InSnSe3 [P-1], neutral antisite selenium on the indium sublattice (Se_{In}), 30-atom cell, from the pure elements by PBEsol => formation energy 1.85 eV